Simulation summary

Bi1.25As0.75S3 (Pnma), random alloy / r2SCAN+rVV10 / alloy mixing energy E_mix 3.2 meV per atom / interaction parameter Ω 0.034 eV per shared site / ρ 5.61 g/cm3 / relative volume deviation from Vegard's law 2.4 %
HfxMg1−xB2 (x = 0.75) (P6/mmm, hexagonal), random alloy / DFT-r2SCAN / alloy mixing energy E_mix 31.2 meV per atom / interaction parameter Ω 0.500 eV per shared site / ρ 9.10 g/cm3 / relative volume deviation from Vegard's law 0.3 %
Ga0.35In0.65TaO4 (P2/c), random alloy / DFT-r2SCAN / alloy mixing energy E_mix 12.1 meV per atom / interaction parameter Ω 0.320 eV per shared site / ρ 8.23 g/cm3 / relative volume deviation from Vegard's law 0.1 %
V2.25Fe0.75Se4 (C2/m), random alloy / DFT-r2SCAN / alloy mixing energy E_mix 14.1 meV per atom / interaction parameter Ω 0.176 eV per shared site / ρ 5.78 g/cm3 / relative volume deviation from Vegard's law -1.9 %
LaTixGa1−xO3 (x = 0.125) (Pnma, orthorhombic), random alloy / r2SCAN+U / alloy mixing energy E_mix 2.9 meV per atom / interaction parameter Ω 0.132 eV per shared site / ρ 7.07 g/cm3 / relative volume deviation from Vegard's law 0.1 %
NixMg1−xMoO4 (x = 0.875) (P2/c, monoclinic), random alloy / r2SCAN+U / alloy mixing energy E_mix 0.4 meV per atom / interaction parameter Ω 0.020 eV per shared site / net spin magnetization 0.00 μB per atom / ρ 5.57 g/cm3 / relative volume deviation from Vegard's law -0.1 %
Ni(TaxSb1−x)2O6 (x = 0.25) (P42/mnm, tetragonal), random alloy / r2SCAN+U / alloy mixing energy E_mix 5.1 meV per atom / interaction parameter Ω 0.122 eV per shared site / net spin magnetization 0.00 μB per atom / ρ 7.02 g/cm3 / relative volume deviation from Vegard's law 0.2 %
CuWxMo1−xO4 (x = 0.375) (P-1, triclinic), random alloy / DFT-r2SCAN / alloy mixing energy E_mix 0.5 meV per atom / interaction parameter Ω 0.012 eV per shared site / net spin magnetization 0.00 μB per atom / ρ 6.38 g/cm3 / relative volume deviation from Vegard's law 0.0 %
HfxMg1−xB2 (x = 0.5) (P6/mmm, hexagonal), random alloy / DFT-r2SCAN / alloy mixing energy E_mix 45.4 meV per atom / interaction parameter Ω 0.545 eV per shared site / ρ 6.97 g/cm3 / relative volume deviation from Vegard's law 0.6 %
ZnSi0.25Ge0.75N2 (Pna21), random alloy / DFT-r2SCAN / alloy mixing energy E_mix 4.8 meV per atom / interaction parameter Ω 0.103 eV per shared site / ρ 5.81 g/cm3 / relative volume deviation from Vegard's law 0.0 %
In0.933B0.067As (F-43m), random alloy / r2SCAN+rVV10 / alloy mixing energy E_mix 47.9 meV per atom / interaction parameter Ω 1.538 eV per shared site / ρ 5.65 g/cm3 / relative volume deviation from Vegard's law -0.2 %
WxTe1−xS2 (x = 0.641) (R3m, rhombohedral), random alloy / r2SCAN+rVV10 (remark: The cell didn't keep the structure that is given, since its atoms moved up to 0.9 Å from their sites, so its values are those of a distorted form) / alloy mixing energy E_mix 126.9 meV per atom / interaction parameter Ω 1.655 eV per shared site / ρ 6.02 g/cm3 / relative volume deviation from Vegard's law 4.0 %